gas-phase dissociative ionization e⁻ + Mo(NCMe)2 → Mo(NCMe) + MeCN⁺ + 2 e⁻, NCMe: acetonitrile
functional: B2GP-PLYP-D3(BJ)//ωB97X-D3(BJ)
remark: not checked against measurements
thermochemical reaction threshold ΔE(0 K): 14.01 eV

IGZO (InGaZnO4) in P2/m, pair made of lithium replacing zinc and tungsten replacing indium, Ga and Zn ordered in rows, charge 0, spin 1, on the In site with 6 O at a mean 2.19 Å, about C1 symmetry, nucleus: In with 6 O at 2.14 to 2.23 Å, 3.33 Å from the atom with the most spin, mean of 2 alike
functional: DD-PBE0 on HSE06 geometries
remark: sensitive to the k-mesh
e²Qq/h of ¹¹⁵In: 155 MHz
atomic spin population (Voronoi partitioning): 0.017 electrons